## V5Pt [C2/m]
r2SCAN results
elastic Debye temperature: 416.7 K

## imiterite (Ag2HgS2) [P21/c]
PBEsol results
elastic Debye temperature: 164.9 K

## Cu5Ni [Cmmm], under 5 GPa pressure
PBEsol results
elastic Debye temperature: 411.7 K

## Sc2YGe4 [Immm], using the YSc2Si4 cell parameters
PBEsol results
elastic Debye temperature: 382.5 K